## wolfram (W) (Pm-3n), gallium diffusion via vacancies, replacing tungsten, with a tungsten-site vacancy as its partner
RPBE on r²SCAN geometries results
remark: not checked against measurements
Em (3D): 2.81 eV
highest saddle-point energy for solute jumps, relative to the most stable solute–vacancy pair: 1.80 eV
solute–vacancy binding enthalpy at 0 K (positive when the pair is bound): 0.29 eV

## monoclinic hafnium(IV) oxide, Mg_Hf-W_Hf pair, charge -1, spin 1/2, about C1 symmetry, nucleus: O with 3 Hf at 2.15 to 2.26 Å and 1 W at 2.17 Å, 2.17 Å from the atom with the most spin
r²SCAN on HSE06 geometries results
remark: in a test radical the isotropic part was over 25% off the all-electron value
¹⁷O hyperfine coupling (Axx + Ayy + Azz)/3: -6.76 MHz
anisotropic part b of the ¹⁷O hyperfine interaction (A∥ = a_iso + 2b): -4.61 MHz

## α-cristobalite SiO2(101) surface with 4.9 single silanol groups/nm², reaction O-Si(SiCl3)Cl2* + H2 → O-SiH(SiCl3)Cl* + HCl (co-reactant's ligand exchange; following O-H* + Si2Cl6 → O-Si(SiCl3)Cl2* + HCl; the grafted Si is bonded to one O of the surface; SiCl3 = trichlorosilyl), 1.63 nm² supercell
transition-state theory on RPBE//r²SCAN+rVV10 results
remark: r2SCAN+rVV10 missed its lab check on barriers
base-10 logarithm of the forward reaction rate (s⁻¹ per vacant site) for the gaseous reactant at 1 Torr and 100 °C: -25.8
base-10 logarithm of the forward reaction rate (s⁻¹ per vacant site) for the gaseous reactant at 1 Torr and 200 °C: -19.5
base-10 logarithm of the forward reaction rate (s⁻¹ per vacant site) for the gaseous reactant at 1 Torr and 300 °C: -15.4
base-10 logarithm of the forward reaction rate (s⁻¹ per vacant site) for the gaseous reactant at 1 Torr and 400 °C: -12.6

## decomposition of CH3NC(CH3)N* into CH3CNCH3* and N* over Ni/Si-terminated NiSi(010) (lattice constants ordered b < a < c)
harmonic transition-state theory on r²SCAN+rVV10//rev-vdW-DF2 results
remark: the same calculation in rev-vdW-DF2 missed its lab check on barriers
log10(kf/s⁻¹) at 200 °C: 2.2
log10(kf/s⁻¹) at 300 °C: 4.0
log10(kf/s⁻¹) at 400 °C: 5.2
300 °C reverse rate constant per site at unit coverages, log10(k/s⁻¹): -1.4

## the aqueous cleavage of the Sn-N bond of Sn(OH)3-NHSn(OH)3 (a cluster model of the oxidised surface of a nitride of Sn) by acid hydrolysis with H3O⁺, 3 further explicit waters, etchant at 1 mol/L, hydrolysis
PBE0-D3(BJ)/SMD//B3LYP-D4 results
remark: this method missed its lab check; includes the metal's uptake of water; the metal may hold too few waters; forms with a further bridge, which can be much lower, were left out
Gibbs free energy of the reactant complex relative to the separated reactants at 25 °C: -92.4 kJ mol⁻¹
Gibbs energy ΔG of the post-reactive complex relative to the reactants at infinite separation (25 °C): -120.9 kJ mol⁻¹

## beta-trisilicon tetranitride, Rh_Si center, charge -2, spin 3/2, about Cs symmetry, nucleus: N with 2 Si at 1.65 Å and 1 Rh at 2.07 Å, 2.07 Å from the atom with the most spin
HSE06 results
PAW-sphere p spin population of the atom: 0.068 electrons

## oxygen vacancy in amorphous In–W–Zn–O (In:W:Zn = 3:1:2), averaged over sites
HISS results
remark: a learned potential made the glass; not checked against measurements; in r2SCAN it would probably ionise first at most sites; a larger cell would probably lower r2SCAN's barrier at some sites
Em,min for one vacancy hop, q = 0: 1.44 eV

## hydroxylated α-Al2O3(0001) surface with 15.3 bridging OH groups per nm², C atom (in a molecule with no bond to the surface; bonded to H and 2 C; one of 3 alike) of intact adsorbed Ir(acac)3, adsorption density 0.73 nm⁻²
HSE06 ΔSCF on r²SCAN+rVV10 geometries results
remark: its lab check passed, but had no case like this
C 1s core-level binding energy (CLBE, from the surface's pre-adsorption vacuum level, aligned to one measured peak): 288.78 eV

## CH3OH* → CH2OH* + H* on Cp-precovered Ru(10-15) (1.8 Cp/nm²), surface cell area 1.69 nm²
optB88-vdW//rev-vdW-DF2 results
remark: the same calculation in rev-vdW-DF2 missed its lab check on clean surfaces' barriers; the barrier may be too high, as the path starts above the reactants' lowest state
activation barrier relative to the adsorbed reactant: 0.80 eV
reverse activation barrier from the separately adsorbed products: 0.94 eV

## a-Ga-Zn-O (cation ratio Ga:Zn = 1:5), O atom (bonded to 1 Ga and 2 Zn; 3.31 Å from the defect) at an O vacancy (charge 0; the missing O was bonded to 4 Zn; nearest metals Zn at 1.6 Å, Zn at 1.7 Å, Zn at 1.7 Å, Zn at 2.0 Å and Zn at 3.1 Å)
r2SCAN results
remark: such values missed their lab check; a learned potential made the glass
¹⁷O quadrupole coupling C_Q (eQV_zz/h): 5.27 MHz
quadrupole asymmetry parameter η: 0.35

## 4H-carborundum (P63mc), carbon antisite on the silicon site adjacent to a vanadium-on-silicon substitution, 4H polytype, charge 0, spin 1/2, on the quasi-cubic site of Si and the quasi-cubic site of Si, about C1 symmetry, nucleus: C with 4 C at 1.62 to 1.67 Å, part of the defect, 3.07 Å from the atom with the most spin
HSE06 results
isotropic ¹³C hyperfine coupling constant: 21.8 MHz
dipolar part of the ¹³C hyperfine interaction, (A∥ − A_iso)/2: 1.68 MHz
spin density integrated over the atom's Voronoi cell: 0.013 electrons
atomic s spin population ρs (PAW sphere): 0.003 electrons
PAW-sphere p spin population of the atom: 0.008 electrons

## monoclinic zirconium(IV) oxide, Ag_Zr center, M_tot = 0 μ_B at q = -1, M_tot = 1 μ_B at q = -2
HSE06 results
(-/2-) double acceptor level above the valence band: 2.05 eV
(-/2-) double acceptor level below the conduction band: 3.24 eV